DFT results

Calculations on Ir on Al's site in wurtzite AlN [P63mc] (charge +1, spin 1/2, about C1 symmetry, nucleus: Al with 4 N at 1.87 to 1.92 Å, 3.17 Å from the atom with the most spin) with r²SCAN on HSE06 geometries yield a ²⁷Al quadrupolar coupling constant of 3.52 MHz and a spin density integrated over the atom's Voronoi cell of 0.008 electrons.
Calculations on the Mg-Hf pair (MgAl–HfAl) in α-Al2O3 [R-3c, #167] (charge +1, spin 1/2, about C1 symmetry, nucleus: Al with 6 O at 1.81 to 2.00 Å, 1.84 Å from the atom with the most spin) with DD-PBE0 on HSE06 geometries yield a ²⁷Al quadrupolar coupling constant of -3.34 MHz and a spin density integrated over the atom's Voronoi cell of -0.010 electrons.